## SrFeAl4 (Pmma, no. 51)
r²SCAN results
bulk modulus B: 57 GPa

## Cu2HfSe3 (C2/m, no. 12)
r²SCAN results
bulk modulus B: 54 GPa

## BaAg(CO3)2 (C2/c)
r²SCAN results
bulk modulus B: 58 GPa

## Y6Sb5Te (C2/m, no. 12)
r2SCAN+rVV10 results
bulk modulus B: 66 GPa